Simulation summary

crystal; space group; functional; result
Fe3RhO6; Pna21; r2SCAN+U; "magnetisation with spins free to turn 0.16 T; lead of the lowest order, collinear or not, over parallel spins 212 meV per magnetic atom"
Li3MnNb3O7; P3m1; r2SCAN+U; "magnetisation with spins free to turn 0.00 T; net moment per magnetic atom with spins free to turn 0.00 μB"